Within PET-MAD-S 1.6+D3(BJ) (machine-learned potential), In₂Ga₂PSbAs₂ [C2] is found to have a Hill shear modulus of 32.54 GPa, a Hill-averaged Young's modulus of 82.55 GPa, a maximum phonon frequency at Γ (simulation cell) of 337.9 cm^-1, a mixing enthalpy with respect to C2 In₂Ga₂PAs₃ and C2 In₂Ga₂PSb₃ of 8.048 meV/atom, a Poisson's ratio (Hill) of 0.268 and a calculated Vickers hardness (empirical relation) of 4.914 GPa.
Within PBE, the (10-10) surface of TiPdGe [P-62m] (13.2 Å film) (remark: doubtful: it includes the strain energy of another functional's geometry) is found to have a surface energy per unit area of 1.50 J/m2.